DFT results

According to PBEsol, Pd3 Ti4 V1 [P4/mmm, #123] has a DOS within ~0.2 eV of EF of 1.101 states/eV per atom, a Voigt–Reuss–Hill shear modulus of 46.11 GPa, a Hill Young's modulus EH of 126.7 GPa, an elastic constant C11 of 222.5 GPa, an elastic constant C12 of 113.7 GPa and an elastic constant C13 of 160.4 GPa. According to r2SCAN, an atomically thin sheet of ordered PtS0.75Se1.25 (remark: doubtful) has an ionization potential (IP) of 6.03 eV. At the HISS level, the (001) facet of H1 N1 Sr1 [Cmcm, #63] (13.6 Å thick film) shows a conduction band minimum below the vacuum level of 0.96 eV. At the PBEsol level, the (101) facet of Pd1 S1 [P42/mmc, #131] (12.1 Å thick film) shows an ionization potential (IP) of 5.51 eV.